First-principles data

CdHgSeTe (Pmm2, no. 25), -3% isotropic strain within the (010) plane by PET-MAD-S 1.6 (machine-learned potential) -> average volume per atom 31 Å^3/atom